DFT results

Formula; Case; Method; Remark; Result
an O vacancy near the interface of HfO2/SiO2 on Si(110); 4.8 Å into the amorphous HfO2 from interface 2, the first interface of SiO2 with HfO2, at a site bonded to 3 Hf; HSE06; one site in one model; "total spin magnetisation in charge state +1 1 μB; shortest Hf···Hf separation across the vacancy, charge state +1 3.38 Å; peak single-atom spin from Hirshfeld population analysis, on Hf, in the +1 charge state 0.46 μB"
W interstitial inside the layer of free-standing monolayer 2H-WTe₂; -; HSE06; such sites, shapes and spins missed their lab check; "total spin magnetization for charge state +1 1 μB; total spin magnetization for charge state 0 0.0 μB; total spin magnetization for charge state -1 1 μB; total spin magnetization for charge state -2 2 μB"
SiO2 on Si(001) under 1.5% biaxial tension; Si dangling bond (backed by three Si, a model of the Pb1 centre) near the interface, 1.1 Å into the Si from interface 1; HSE06; one site in one model; "total spin magnetisation in charge state +1 0.00 μB; closest-neighbor bond length of the Si atom, to another Si, charge state +1 2.284 Å; intrinsic atomic orbital (IAO) partial charge of Si in charge state +1 0.14 e"
interstitial H near a-SiO₂ on a-InGaZnO₄, model 2; host a-SiO₂, depth from interface 1: 1.5 Å, bonded neighbors: 1 O at q = +1, 1 O at q = -1; HSE06; "one site in one model; the H stays a proton, with its electrons on the stack's own atoms"; "total spin magnetisation in charge state -1 0.00 μB; shortest bond length of the H atom, to O, charge state -1 0.964 Å; intrinsic atomic orbital (IAO) partial charge of H in charge state -1 0.43 e"
defect complex of an oxygen vacancy and an added hydrogen atom near the a-HfO₂/a-InGa₃Zn₂O₈ heterointerface; 1.0 Å deep in a-HfO₂, measured from interface 1; HSE06; one site in one model; "total spin magnetisation in charge state +1 0.00 μB; shortest bond length of the H atom, to Hf, charge state +1 1.981 Å; intrinsic atomic orbital (IAO) partial charge of H in charge state +1 -0.34 e"
an adatom of In on free-standing monolayer InSe; -; HSE06; such sites, shapes and spins missed their lab check; "total spin magnetization for charge state +1 0.0 μB; total spin magnetization for charge state -1 0.0 μB"
one HF molecule on free-standing pristine monolayer 1H-MoS2; in its physisorption well; r2SCAN+rVV10; -; net spin magnetisation 0.00 μB
O interstitial near the amorphous HfO₂/amorphous SiO₂ interface; z = 0.3 Å into a-HfO₂ (z = 0 at interface 2), nearest bonded atoms 2 O at q = +2, 1 Hf and 1 Si at q = -2; HSE06; "one site in one model; the defect moves or rebonds away from this site"; "total spin magnetisation in charge state -1 1 μB; shortest bond length of the O atom, to Si, charge state -1 1.624 Å; intrinsic atomic orbital (IAO) partial charge of O in charge state -1 -0.86 e; peak single-atom spin from Hirshfeld population analysis, on O, in the -1 charge state 0.89 μB"
defect complex of an oxygen vacancy and an added sulfur atom near the a-Al₂O₃/a-InGa₃Zn₂O₈ heterointerface; 0.7 Å deep in a-Al₂O₃, measured from interface 1; HSE06; one site in one model; "total spin magnetisation in charge state +4 0.00 μB; shortest bond length of the S atom, to O, charge state +4 1.553 Å; intrinsic atomic orbital (IAO) partial charge of S in charge state +4 0.93 e"
H interstitial near the amorphous HfO₂/amorphous InGaZn₄O₇ interface; distance to interface 1 = 4.7 Å, in a-HfO₂, CN(O) = 1 at q = +1, CN(Hf) = 3 at q = -1; HSE06; one site in one model; "total spin magnetisation in charge state +1 0.00 μB; shortest bond length of the H atom, to O, charge state +1 0.994 Å; intrinsic atomic orbital (IAO) partial charge of H in charge state +1 0.36 e"
defect complex V_O + 2 F near the heterointerface of an amorphous HfO₂ film on amorphous In₃GaZn₂O₈; 2.9 Å deep in a-In₃GaZn₂O₈, measured from interface 1; HSE06; one site in one model; total spin magnetisation in charge state 0 0.00 μB
a Ga dangling bond (backed by three N) with Si in place of the Ga near the interface of SiO2 on the polar faces of Al0.25Ga0.75N; 0.6 Å into the Al0.25Ga0.75N from interface 1, the metal face, (0001), of Al0.25Ga0.75N against SiO2; HSE06; one site in one model; "total spin magnetisation in charge state 0 0.00 μB; shortest bond length of the Si atom, to N, charge state 0 1.894 Å; intrinsic atomic orbital (IAO) partial charge of Si in charge state 0 0.71 e"
Ge dangling bond (backed by three Ge) with added H near the interface of GeO2 on Ge(001) (model 2); depth in Ge = 2.3 Å, relative to interface 1; HSE06; one site in one model; total spin magnetisation in charge state 0 0.00 μB
Fe on Hf's site in free-standing monolayer 1T-HfS2; -; HSE06; such sites, shapes and spins missed their lab check; "total spin magnetization for charge state +2 4 μB; nearest-neighbour Fe–S distance in charge state +2 2.29 Å; net Bader charge of Fe in the +2 charge state 1.31 e; total spin magnetization for charge state +1 5 μB; nearest-neighbour Fe–S distance in charge state +1 2.39 Å; net Bader charge of Fe in the +1 charge state 1.38 e"
Se vacancy with added 2 F near the interface of amorphous HfO2 on monolayer WSe2; d = 1.6 Å from interface 1 into ML WSe₂; HSE06+D3(BJ); one site in one model; total spin magnetisation in charge state -2 0.00 μB
Sn-substitutional Ag in freestanding ML 1T-SnS₂; -; HSE06; such sites, shapes and spins missed their lab check; "total spin magnetization for charge state +2 1 μB; nearest-neighbour Ag–S distance in charge state +2 2.40 Å; net Bader charge of Ag in the +2 charge state 0.56 e; total spin magnetization for charge state +1 0.0 μB; nearest-neighbour Ag–S distance in charge state +1 2.38 Å; net Bader charge of Ag in the +1 charge state 0.55 e"
free-standing 2H-MoSe₂ monolayer with Te at the Se site; -; HSE06; such sites, shapes and spins missed their lab check; "total spin magnetization for charge state 0 0.0 μB; nearest-neighbour Te–Mo distance in charge state 0 2.69 Å; net Bader charge of Te in the 0 charge state -0.19 e"
O vacancy with Mg in place of Hf beside it near the interface of amorphous HfO2 on amorphous In2O3; 0.0 Å deep in a-HfO₂, measured from interface 1; HSE06; one site in one model; "total spin magnetisation in charge state +1 1 μB; peak single-atom spin from Hirshfeld population analysis, on O, in the +1 charge state 0.64 μB"
single nitrogen atom on a perfect, unsupported hexagonal SiO₂ double layer; in its as-landed position; HSE06-D3(BJ) on r2SCAN+rVV10 geometries; -; "net spin magnetisation 3 μB; calculated band gap at Γ for a periodic sheet of 84 atoms 6.58 eV"
near-interfacial C_i defect in the SiO₂-on-4H-SiC(11-20) structure; 0.9 Å into the amorphous SiO2 from interface 1, bonded to 1 C + 1 O at charge +2, bonded to 1 O at charge -2; HSE06; one site in one model; "total spin magnetisation in charge state +1 1 μB; shortest bond length of the C atom, to O, charge state +1 1.182 Å; intrinsic atomic orbital (IAO) partial charge of C in charge state +1 0.23 e; peak single-atom spin from Hirshfeld population analysis, on O, in the +1 charge state 0.39 μB"
O vacancy in the vicinity of the a-InGaZnO₄/a-Al₂O₃ interface; site with 2 In and 2 Zn neighbors in amorphous InGaZnO₄, 6.4 Å away from interface 1; HSE06; "one site in one model; the defect moves or rebonds away from this site"; "total spin magnetisation in charge state +2 0.00 μB; minimum Zn-In distance across the vacancy (q = +2) 3.19 Å"
O vacancy near the interface of SiO₂ deposited on the polar faces of GaN; depth 5.8 Å in a-SiO₂ from interface 1 with the Ga face (0001) of GaN, site with 2 Si neighbours; HSE06; one site in one model; "total spin magnetisation in charge state +1 1 μB; shortest Si···Si separation across the vacancy, charge state +1 5.06 Å; peak single-atom spin from Hirshfeld population analysis, on Si, in the +1 charge state 0.68 μB"
V_O near the Si₂N₂O/Si(001) interface; 0.5 Å from interface 2 in a-Si₂N₂O, coordinated by 2 Si; HSE06; one site in one model; "total spin magnetisation in charge state 0 0.00 μB; shortest Si···Si separation across the vacancy, charge state 0 2.36 Å"
an O vacancy with added 2 H near the interface of amorphous Al2O3 on amorphous InGaZn4O7; 1.9 Å into the amorphous Al2O3 from interface 1; HSE06; one site in one model; total spin magnetisation in charge state 0 0.00 μB
free-standing 2H-WS₂ monolayer with Ni at the W site; -; HSE06; "the spin is unsure; such sites, shapes and spins missed their lab check"; "total spin magnetization for charge state +1 3 μB; total spin magnetization for charge state 0 4 μB"
one NO molecule on free-standing monolayer h-BN with a triangular nine-atom hole (six B and three N) whose 9 rim atoms each carry one H; in its physisorption well on the way out; HSE06-D3(BJ) on r2SCAN+rVV10 geometries; -; "net spin magnetisation 1 μB; calculated band gap at Γ for a periodic sheet of 96 atoms 2.64 eV"
Nb on Se's site in free-standing monolayer 2H-WSe2; -; HSE06; such sites, shapes and spins missed their lab check; "total spin magnetization for charge state +1 0.0 μB; nearest-neighbour Nb–W distance in charge state +1 2.60 Å; net Bader charge of Nb in the +1 charge state 0.89 e; total spin magnetization for charge state 0 1 μB; nearest-neighbour Nb–W distance in charge state 0 2.63 Å; net Bader charge of Nb in the 0 charge state 0.83 e"
unsaturated bond on a Si atom bonded to three other Si atoms, close to the interface of HfO₂ on Si(001); in the silicon, 0.6 Å away from interface 1 with HfO₂, top (001) face; HSE06; one site in one model; "total spin magnetisation in charge state +1 0.00 μB; closest-neighbor bond length of the Si atom, to another Si, charge state +1 2.3 Å; intrinsic atomic orbital (IAO) partial charge of Si in charge state +1 0.21 e"
one Se atom on free-standing graphene with a six-atom hole (one ring) whose 6 rim atoms are replaced by N; at its deepest site; rev-vdW-DF2 on r2SCAN+rVV10 geometries; the spin state depends on the k-mesh; net spin magnetisation 0.40 μB
Ge dangling bond backed by two Si and one Ge near the interface of SiO₂ on relaxed Si₀.₅Ge₀.₅(001); distance from interface 1 into the Si₀.₅Ge₀.₅: 0.9 Å; HSE06; one site in one model; "total spin magnetisation in charge state 0 1 μB; shortest bond length of the Ge atom, to Si, charge state 0 2.408 Å; intrinsic atomic orbital (IAO) partial charge of Ge in charge state 0 -0.11 e; peak single-atom spin from Hirshfeld population analysis, on Ge, in the 0 charge state 0.60 μB"
near-interfacial oxygen vacancy in the Al₂O₃/GaN(0001) system; depth 3.6 Å in a-Al₂O₃ from interface 1 with the Ga face (0001) of GaN, site with 3 Al neighbours; HSE06; one site in one model; "total spin magnetisation in charge state +1 1 μB; shortest Al···Al separation across the vacancy, charge state +1 3.39 Å; peak single-atom spin from Hirshfeld population analysis, on Al, in the +1 charge state 0.38 μB"
chlorine ad-atom on a free-standing GaS sheet one layer thick; -; HSE06; such sites, shapes and spins missed their lab check; "total spin magnetization for charge state +1 0.0 μB; nearest-neighbour Cl–Ga distance in charge state +1 2.14 Å; net Bader charge of Cl in the +1 charge state -0.57 e; total spin magnetization for charge state 0 1 μB; nearest-neighbour Cl–Ga distance in charge state 0 2.16 Å; h_Cl above the outer atomic plane (q = 0) 2.79 Å"